Cr₂MoVN₄ [P6̄m2, #187], -0.75% biaxial strain parallel to (0001) / r²SCAN / density of states within about 0.2 eV of the Fermi level: 0.458 states/eV per atom / energy relative to the unstrained cell: 2.195 meV/atom / mean in-plane stress, positive in tension: -5.609 GPa
In₃Te₄ [R3̄m, #166], under uniaxial strain of +3% in the [0001] direction, other dimensions fixed / vdW-DF / density of states within about 0.2 eV of the Fermi level: 0.201 states/eV per atom